Simulation summary

r²SCAN predicts that a Cu₂HgGeSe₃S(010) slab in Cm, #8 (remark: on (010), next to Cu) has a barrier to splitting adsorbed H2 in r2SCAN of 0.79 eV, a barrier to splitting gaseous H2 in r2SCAN of 0.73 eV and a transition-state energy for splitting H2 in r2SCAN of 0.73 eV.